Task: estimate the LDA result for Ag2AlBTe2Se2 (space group C2) (remark: doubtful: it includes the strain energy of another functional's geometry).
Answer: formation energy -0.15 eV per atom

Task: estimate the HSE06 result for Ba₃Hf₂ZrO₉ (barium hafnium zirconium oxide) (space group Cmmm).
Answer: formation energy -3.45 eV per atom

Task: estimate the PET-MAD-S 1.6 (machine-learned potential) result for Cs2HfF6 (space group Fm-3m).
Answer: formation energy -3.71 eV per atom

Task: estimate the HSE06 result for intermetallic Ag₅Pd (space group R32).
Answer: formation energy -0.06 eV per atom

Q: What does r2SCAN give for K2GeSeTe (space group P21/m)?
A: The formation energy is -0.88 eV per atom.

Task: estimate the r2SCAN result for intermetallic Er₂PdAg (space group P4/mmm).
Answer: formation energy -0.68 eV per atom

Q: What does SCAN give for intermetallic HfAg₂Zn (space group Fm3̄m)?
A: The formation energy is -0.05 eV per atom.

Task: estimate the HSE06 result for LaHf2Cd3In6 (space group C2/m).
Answer: formation energy -0.26 eV per atom